Simulation summary

According to r²SCAN+rVV10, YAsTe (Pnma, no. 62) has a volume of 25.1 Å³ per atom.